Formula & Case & Method & Remark & Stable charge with the Fermi level at the VBM of amorphous Si3N4 [e] & Stable charge with the Fermi level at the CBM of amorphous Si3N4 [e] \\
\hline
N vacancy with added O near the interface of SiO2 on Si3N4 & in the amorphous SiO$_{2}$, 1.1 Å away from interface 1 & DFT-r2SCAN & one site in one model; shallow levels aren't counted & 1 & -1 \\